First-principles data

According to r2SCAN+D3(BJ)-ATM, cubic ZnIn3 (Pm-3m) has a volume of 22.9 Å³/atom.